DFT results

## BaTiF6 (R-3m), (11-20) surface, 7.4 Å film
vdW-DF-cx results
remark: doubtful: it includes the strain energy of another functional's geometry
surface energy γ: 0.35 J m⁻²

## Cs2CdPb (Cmcm)
HSE06 results
lattice constant a: 12.24 Å
unit-cell parameter b: 8.955 Å
c-axis lattice parameter: 7.171 Å

## Ag2NiGaF8 (010) surface (Cmmm), slab thickness = 11.1 Å
r2SCAN+rVV10 results
DOS near EF (about ±0.2 eV): 0.290 states/eV per atom
spin polarization ratio near the Fermi energy: 86.85 %
max. atomic spin moment ms: 1.552 μ_B

## HfTi2B4 (Immm), Nb substituting for Ti, 1/10 substitution
MS0 results
DOS near EF (about ±0.4 eV): 0.294 states/eV per atom

## HfCoSi (P4/nmm), neutral Si interstitial, 24-atom simulation cell, with respect to the elemental phases
TM results
remark: doubtful: it includes the strain energy of another functional's geometry
energy of formation: 2.71 eV

## Y5InTe4 (001) surface (I4/m), slab thickness = 9.1 Å
mTASK results
workfunction: 2.26 eV

## Ge11C (C2), Al substituting for Ge (site 6 of 6), 1 in 22
N12 results
remark: doubtful: it includes the strain energy of another functional's geometry
substitutional energy: 0.03 eV

## Cd4SSeTe2 (Amm2)
r2SCAN results
lattice constant a: 4.451 Å
unit-cell parameter b: 8.905 Å
c-axis lattice parameter: 12.50 Å

## GeNO2 (Pm), Ga substituting for Ge (site 2 of 2), 1/8 substitution
r2SCAN+D3(BJ) results
net spin magnetisation per cell: 1 μ_B
max. atomic spin moment ms: 0.689 μ_B

## YCuSi (Pmmm), neutral Cu vacancy, 24-atom supercell
PBEsol results
average outward breathing displacement of the defect's nearest neighbours: -0.001 Å
maximum host-atom displacement: 0.052 Å

## TiNbAl2 (I-4m2), Sn substituting for Al (site 1 of 2), 1/18 substitution
PBEsol results
DOS near EF (about ±0.4 eV): 0.667 states/eV per atom

## Ca4MgTe4S (Immm)
PBEsol results
reciprocal of the direction-averaged inverse hole effective mass: 0.573 mₑ
modulus of rigidity (Hill average): 27.48 GPa
aggregate Young's modulus Y (VRH): 68.38 GPa
ω_max(Γ) of the simulation cell: 265.8 cm^-1
Poisson's ratio νH in the Hill approximation: 0.244
aggregate compressional wave velocity VP: 4.381 km s⁻¹

## Fe4Co5 (110) surface (I4/mmm), slab thickness = 11.9 Å
PBEsol results
net magnetization: 2.15 μB per atom

## Al5PAsSb3 (Imm2)
PET-MAD-S 1.6 (machine-learned potential) results
remark: without LO-TO splitting
highest-frequency Γ mode without LO–TO splitting: 399 cm^-1

## MnOF2 (P21/c), (010) surface, 7.4 Å film
r2SCAN results
surface energy γ: 0.39 J m⁻²

## TiNb2SiGe5 (C2)
PET-OMat-S (machine-learned potential) results
cell volume per atom: 16.1 A^3/atom

## GaAl2N3 (P31m), (10-10) surface, 9.4 Å film
r2SCAN results
nearest-neighbor distance averaged over all atoms: 1.853 Å
film thickness measured between the outermost atomic centers: 7.807 Å
minimum atomic pair distance r_min: 1.786 Å

## Al5P4Sb (Cm), neutral Al vacancy (site 3 of 5), 50-atom supercell
mBEEF results
net spin magnetisation per cell: 0.995 μ_B
max. atomic spin moment ms: 0.110 μ_B

## CdSn2I6 (C2/m), neutral I interstitial, 27-atom supercell
rVV10 results
maximum host-atom displacement: 1.618 Å

## HgZn4STe4 (F222)
r2SCAN results
lattice constant a: 6.056 Å
unit-cell parameter b: 6.065 Å
c-axis lattice parameter: 30.30 Å
theoretical density: 5.995 g/cm^3
nearest-neighbor distance averaged over all atoms: 2.592 Å
average nearest-neighbor distance around Te (CN = 4): 2.677 Å

## Fr3KCl4 (Cmmm)
r2SCAN results
formation energy per atom: -2.15 eV/atom

## RaGaAs (P3m1)
SG4 results
remark: doubtful: it includes the strain energy of another functional's geometry
formation energy per atom: -0.60 eV/atom

## BaAu2BiSb (100) surface (P4/nmm), slab thickness = 4.9 Å
PBEsol results
surface energy γ: 0.56 J m⁻²

## SrPtAu11 (P-1), neutral H interstitial, 26-atom cell
r2SCAN results
maximum host-atom displacement: 0.401 Å

## WMo3Cu2Al10 (Cmmm)
r2SCAN results
lattice constant a: 7.513 Å
unit-cell parameter b: 16.44 Å
c-axis lattice parameter: 3.755 Å

## HfTaMn2 (P4/mmm), (110) surface, 6.5 Å film
BEEF-vdW results
net magnetization: 0.58 μB per atom

## Ba5Rh2Au (Fmmm), neutral Rh vacancy (site 2 of 2), 32-atom cell, from the pure elements
PBEsol results
energy of formation: 0.49 eV

## PtPd9Ag2 (P4/mmm), Mg substituting for Ag, 1/4 substitution
r2SCAN results
substitutional energy: -1.89 eV

## InAl3P4 (P-4m2), neutral In vacancy, 64-atom cell
TM results
net spin magnetisation per cell: 1 μ_B
max. atomic spin moment ms: 0.088 μ_B

## 2H-MoSSe (P63mc), sheet, 4 layers
rev-vdW-DF2 results
remark: doubtful
workfunction: 6.09 eV

## Mg14GaSn (P-6m2), neutral Ga-on-Mg antisite (next to 12 Mg), 32-atom cell
PBEsol results
DOS near EF (about ±0.4 eV): 0.417 states/eV per atom

## YScTa2Ir4SbP3 (Pm)
HSE06 results
average nearest-neighbor distance around Sb (CN = 4): 2.723 Å
average nearest-neighbor distance around P (CN = 4): 2.591 Å